Computed values

* Mg$_4$RuCu$_3$ in P4/mmm, No. 123, same cell size and shape as Mg$_4$RuAg$_3$: DFT-PBEsol density of states within about 0.2 eV of the Fermi energy 0.640 states/eV per atom
* Si$_3$N in Cmmm, No. 65: LAK (remark: doubtful: it includes the strain energy of another functional's geometry) E$_f$ 0.53 eV per atom
* Co$_2$Ni$_3$Pt$_5$Cu$_6$ in P1, No. 1, P1-ordered, unlike-pair fraction 47%: DFT-r2SCAN calculated density 13.54 g/cm3, average nearest-neighbor distance ⟨d$_{NN}$⟩ 2.522 angstrom, a 4.553 angstrom, b-axis lattice constant 5.326 angstrom, unit cell dimension c 9.204 angstrom
* YCu$_2$Sn$_2$ in P4/nmm, No. 129, ε$_{biax}$ = +1% in the (001) plane: r2SCAN+D3(BJ)-ATM strain energy 1.622 meV atom⁻¹, avg. in-plane stress (+ = tension) 1.317 GPa